Simulation summary

When a neutral Se interstitial in Hf3TiSe8 (R-3m) (24-atom cell) is calculated with SOGGA (remark: doubtful: the cell, or its vacuum, may be too small for this result), the calculated occupied-unoccupied gap is 0.000 eV.
We ran vdW-DF2 on wurtzite InAs (P63mc, No. 186) and found that its calculated occupied-unoccupied gap is 0.000 eV.
When a Zn-on-Tl substitution in trigonal BaTlAs (P3m1, No. 156) (1/9 substitution) is calculated with HSE06, the calculated occupied-unoccupied gap is 0.000 eV.
We ran r²SCAN on Cd substituting for Al (next to 2 As and 2 Sb) in GaAl3As3Sb (Amm2) (1 in 12) and found that its calculated occupied-unoccupied gap is 0.000 eV.
When a neutral missing In atom (site 3 of 6) in monoclinic In6AlP2As5 (Cm, No. 8) (42 atoms/cell) is calculated with rev-vdW-DF2, the calculated occupied-unoccupied gap is 0.000 eV.
We ran r2SCAN+rVV10 on a Fe-on-Al substitution in orthorhombic RuAl2 (Fddd, No. 70) (1/32 substitution) and found that its calculated occupied-unoccupied gap is 0.000 eV.
We ran LDA on Al substituting for Ge (site 1 of 11) in Sn2Ge11Si3 (Pm) (2.27% Al) and found that its calculated occupied-unoccupied gap is 0.000 eV.
We ran vdW-DF-cx on a neutral Hf interstitial in Hf2Zr2SSe7 (P3m1) (48-atom cell) and found that its calculated occupied-unoccupied gap is 0.000 eV.